Formula	Space group	Theory	Formation energy [eV per atom]
In2GaAlO6	No. 8	MACE-MPA-0 (machine-learned potential)	-2.15
MoSeTe	No. 6	PBE+D3(BJ)	-0.47